Calculated properties

Cd (0001) contact to 1L-ZrSe2 by r2SCAN+rVV10 => rigid work of separation 0.588 J/m2, interlayer spacing at the contact 3.06 angstrom, WF of the contact 3.87 eV, change in E_vac after adding the 2D layer 1.17 eV
film of Sb2Te (0001) (P-3m1) on InAs (111)A (F-43m) by r2SCAN+rVV10 => shortest film–substrate distance 3.00 angstrom, interface dipole (ID) -0.0199 eV
Si3Ge (110) (P-4m2) [diamond structure (100)]/CaMg2Sb2 (0001) (P-3m1) heterostructure by r2SCAN+rVV10 with HSE06 band edges => valence band offset Ev(Si3Ge) − Ev(CaMg2Sb2) -0.0424 eV, conduction band offset Ec(Si3Ge) − Ec(CaMg2Sb2) -0.392 eV
Pm-3m CoAl(110) on P4/mbm Ta3B2(100), fit 2 by r2SCAN+rVV10 => W_sep 4.26 J/m2, shortest film–substrate distance 1.90 angstrom, contact potential difference Φ(CoAl) − Φ(Ta3B2) 0.337 eV
SnSe (100) (Pnma)/NbBO4 (110) (I4_1/amd) heterostructure by r2SCAN+rVV10 with HSE06 band edges => valence band offset Ev(SnSe) − Ev(NbBO4) 3.78 eV, conduction band offset Ec(SnSe) − Ec(NbBO4) 0.457 eV
I4/mmm Ba4Sb2O(001) on P-421m BaTe3(001) by r2SCAN+rVV10 with HSE06 band edges => valence band offset Ev(Ba4Sb2O) − Ev(BaTe3) 1.74 eV, conduction band offset Ec(Ba4Sb2O) − Ec(BaTe3) 1.32 eV
LaRh2 (111) (Fd-3m)/Ge2As2Te5 (0001) (P-3m1) interface by r2SCAN+rVV10 with HSE06 band edges (remark: this method failed a lab check: a barrier's change between two metals on one substrate) => Ec − EF at the interface 0.0115 eV, EF − Ev at the interface 0.440 eV
GaSb/In0.25Al0.75As0.375Sb0.625 interface on a (110) GaSb substrate by HSE06 + SOC => conduction band offset Ec(In0.25Al0.75As0.375Sb0.625) − Ec(GaSb) 0.275 eV, valence band offset Ev(GaSb) − Ev(In0.25Al0.75As0.375Sb0.625) 0.497 eV, calculated Eg(GaSb) 0.593 eV, calculated Eg(In0.25Al0.75As0.375Sb0.625) 1.36 eV
TaN/SiGe (110) by r2SCAN with HSE06 band edges (remark: this method failed a lab check: a barrier's change between two nitrides or other such compounds on Si or Ge) => Ec − EF at the interface 0.693 eV, EF − Ev at the interface 0.341 eV
In2Ge2O7 (010) (C2/m)/HfO2 (001) (P4_2/nmc) heterostructure by r2SCAN+rVV10 with HSE06 band edges => valence band offset Ev(In2Ge2O7) − Ev(HfO2) 0.151 eV, conduction band offset Ec(In2Ge2O7) − Ec(HfO2) -2.28 eV
Pm-3m LaMg(100) on I-4 ZnIn2Te4(100) by r2SCAN+rVV10 (remark: this method failed a lab check: work of separation) => W_sep 2.08 J/m2
ZrB2 on GaSb(110) by r2SCAN with HSE06 band edges (remark: this method failed a lab check: a barrier's change between two contacts on one III–V crystal; this method failed a lab check: a barrier's change between two nitrides or other such compounds on Si or Ge) => Ec − EF at the interface 0.301 eV, EF − Ev at the interface 0.236 eV
R-3c LaAlO3(01-12) on Cmcm Ta3N5(110) by r2SCAN+rVV10 => shortest film–substrate distance 1.94 angstrom
film of FeSi (100) (P2_13) on Zr3GeO8 (101) (I-42m) by r2SCAN+rVV10 => W_sep 1.81 J/m2, shortest film–substrate distance 1.77 angstrom, interface dipole (ID) 0.778 eV
C2/m Al2O3(100) on Ibam Na3AgO2(110) by r2SCAN+rVV10 with HSE06 band edges => valence band offset Ev(Al2O3) − Ev(Na3AgO2) -3.21 eV, conduction band offset Ec(Al2O3) − Ec(Na3AgO2) 1.13 eV
Zr6ZnTl (P4/mmm) by r2SCAN meta-GGA => bulk modulus K 99 GPa